compound & space group & case & functional & remark & result \\
\hline
wurtzite gallium nitride & P6$_{3}$mc, no. 186 & silicon atom occupying a gallium lattice site (SiGa), N$_{defect}$ = 1e20 cm^-3, charge state +1, free-carrier scattering omitted & PBEsol (partly with r2SCAN force constants) + T-matrix and Boltzmann transport & the same calculation in r2SCAN missed its lab check on dopants that give free carriers; the defect's scattering is probably a little low & avg. phonon-defect relaxation rate 1/τ$_{def}$ (f = 1 THz) 0.027 ns⁻¹; avg. phonon-defect relaxation rate 1/τ$_{def}$ (f = 1.5 THz) 0.14 ns⁻¹; avg. phonon-defect relaxation rate 1/τ$_{def}$ (f = 2 THz) 0.45 ns⁻¹; avg. phonon-defect relaxation rate 1/τ$_{def}$ (f = 3 THz) 2.4 ns⁻¹; avg. phonon-defect relaxation rate 1/τ$_{def}$ (f = 4 THz) 9.4 ns⁻¹; avg. phonon-defect relaxation rate 1/τ$_{def}$ (f = 6 THz) 51 ns⁻¹ \\
magnesium oxide & Fm-3m, no. 225 & carbon atom occupying an oxygen lattice site (CO), N$_{defect}$ = 1e20 cm^-3, charge state -2, free-carrier scattering omitted & HSE06 (partly with r2SCAN force constants) + T-matrix and Boltzmann transport & the same calculation in r2SCAN missed its lab check on dopants that give free carriers; the defect's scattering is probably a little low & avg. phonon-defect relaxation rate 1/τ$_{def}$ (f = 2 THz) 0.15 ns⁻¹; avg. phonon-defect relaxation rate 1/τ$_{def}$ (f = 3 THz) 0.71 ns⁻¹; avg. phonon-defect relaxation rate 1/τ$_{def}$ (f = 4 THz) 3.5 ns⁻¹; avg. phonon-defect relaxation rate 1/τ$_{def}$ (f = 6 THz) 61 ns⁻¹; avg. phonon-defect relaxation rate 1/τ$_{def}$ (f = 8 THz) 170 ns⁻¹; avg. phonon-defect relaxation rate 1/τ$_{def}$ (f = 12 THz) 170 ns⁻¹ \\
bixbyite indium(III) oxide & Ia-3, no. 206 & iron interstitial ($\mathrm{Fe_{i}}$), q = +2, S = 4/2, without phonon–carrier scattering, n$_{def}$ = 1×10²⁰ cm⁻³ & HSE06 (partly with r2SCAN force constants) + T-matrix and Boltzmann transport & the same calculation in r2SCAN missed its lab check on dopants that give free carriers; the defect's scattering is probably a little low; leaves out scattering by the defect's spin or reorientation; rough, as an atom is too loosely held to be harmonic; rough, as it relaxed to another structure than r2SCAN's; that move may be an artifact of one k-point & avg. phonon-defect relaxation rate 1/τ$_{def}$ (f = 0.5 THz) 0.33 ns⁻¹; avg. phonon-defect relaxation rate 1/τ$_{def}$ (f = 1 THz) 10 ns⁻¹; avg. phonon-defect relaxation rate 1/τ$_{def}$ (f = 1.5 THz) 110 ns⁻¹; avg. phonon-defect relaxation rate 1/τ$_{def}$ (f = 2 THz) 170 ns⁻¹; avg. phonon-defect relaxation rate 1/τ$_{def}$ (f = 3 THz) 130 ns⁻¹; avg. phonon-defect relaxation rate 1/τ$_{def}$ (f = 4 THz) 120 ns⁻¹ \\
zinc-blende indium arsenide & - & silicon atom occupying an arsenic lattice site (SiAs), N$_{defect}$ = 1e20 cm^-3, charge state -1, free-carrier scattering omitted & HSE06 (partly with r2SCAN force constants) + T-matrix and Boltzmann transport & the same calculation in r2SCAN missed its lab check on dopants that give free carriers; the defect's scattering is probably a little low & avg. phonon-defect relaxation rate 1/τ$_{def}$ (f = 0.5 THz) 0.013 ns⁻¹; avg. phonon-defect relaxation rate 1/τ$_{def}$ (f = 1 THz) 0.30 ns⁻¹; avg. phonon-defect relaxation rate 1/τ$_{def}$ (f = 1.5 THz) 9.2 ns⁻¹; avg. phonon-defect relaxation rate 1/τ$_{def}$ (f = 2 THz) 16 ns⁻¹ \\
diamond cubic Si & Fd-3m & interstitial W, neutral, 1e20 defects/cm³ & PBEsol (partly with r2SCAN force constants) + T-matrix and Boltzmann transport & the same calculation in r2SCAN missed its lab check; from a small supercell, whose images affect the defect strongly & avg. phonon-defect relaxation rate 1/τ$_{def}$ (f = 1 THz) 1.7 ns⁻¹; avg. phonon-defect relaxation rate 1/τ$_{def}$ (f = 1.5 THz) 11 ns⁻¹; avg. phonon-defect relaxation rate 1/τ$_{def}$ (f = 2 THz) 56 ns⁻¹; avg. phonon-defect relaxation rate 1/τ$_{def}$ (f = 3 THz) 260 ns⁻¹; avg. phonon-defect relaxation rate 1/τ$_{def}$ (f = 4 THz) 190 ns⁻¹; avg. phonon-defect relaxation rate 1/τ$_{def}$ (f = 6 THz) 190 ns⁻¹ \\
c-boron phosphide & - & tantalum atom occupying a boron lattice site (TaB), 1×10^20 uncharged defects per cm³, each with 2 unpaired electrons & HSE06 (partly with r2SCAN force constants) + T-matrix and Boltzmann transport & the same calculation in r2SCAN missed its lab check; leaves out scattering by the defect's spin or reorientation; from a small supercell, whose images affect the defect strongly & avg. phonon-defect relaxation rate 1/τ$_{def}$ (f = 1.5 THz) 2.9 ns⁻¹; avg. phonon-defect relaxation rate 1/τ$_{def}$ (f = 2 THz) 37 ns⁻¹; avg. phonon-defect relaxation rate 1/τ$_{def}$ (f = 3 THz) 91 ns⁻¹; avg. phonon-defect relaxation rate 1/τ$_{def}$ (f = 4 THz) 38 ns⁻¹; avg. phonon-defect relaxation rate 1/τ$_{def}$ (f = 6 THz) 140 ns⁻¹; avg. phonon-defect relaxation rate 1/τ$_{def}$ (f = 8 THz) 190 ns⁻¹ \\
cassiterite (tin dioxide) & - & fluorine atom occupying an oxygen lattice site (FO), N$_{defect}$ = 1e20 cm^-3, charge state +1, free-carrier scattering omitted & PBEsol (partly with r2SCAN force constants) + T-matrix and Boltzmann transport & the same calculation in r2SCAN missed its lab check on dopants that give free carriers; the defect's scattering is probably a little low & avg. phonon-defect relaxation rate 1/τ$_{def}$ (f = 1.5 THz) 0.24 ns⁻¹; avg. phonon-defect relaxation rate 1/τ$_{def}$ (f = 2 THz) 1.1 ns⁻¹; avg. phonon-defect relaxation rate 1/τ$_{def}$ (f = 3 THz) 16 ns⁻¹; avg. phonon-defect relaxation rate 1/τ$_{def}$ (f = 4 THz) 11 ns⁻¹; avg. phonon-defect relaxation rate 1/τ$_{def}$ (f = 6 THz) 38 ns⁻¹; avg. phonon-defect relaxation rate 1/τ$_{def}$ (f = 8 THz) 39 ns⁻¹ \\
β-silicon nitride & - & gold atom occupying a silicon lattice site (AuSi), 1×10²⁰ cm⁻³ defects in the -3 charge state, Au displaced from the lattice site on relaxation, without phonon–carrier scattering & r2SCAN + T-matrix and Boltzmann transport & this method missed its lab check on dopants that give free carriers; the defect's scattering is probably a little low; this method makes the pure crystal's conductivity far too high & avg. phonon-defect relaxation rate 1/τ$_{def}$ (f = 2 THz) 420 ns⁻¹; avg. phonon-defect relaxation rate 1/τ$_{def}$ (f = 3 THz) 350 ns⁻¹; avg. phonon-defect relaxation rate 1/τ$_{def}$ (f = 4 THz) 130 ns⁻¹; avg. phonon-defect relaxation rate 1/τ$_{def}$ (f = 6 THz) 210 ns⁻¹; avg. phonon-defect relaxation rate 1/τ$_{def}$ (f = 8 THz) 240 ns⁻¹; avg. phonon-defect relaxation rate 1/τ$_{def}$ (f = 12 THz) 220 ns⁻¹ \\